DFT results

Si: the Si(001) surface with 1 N and 3 O added, structure 0b3842 by PBEsol -> total energy change from the initial state 0.24 eV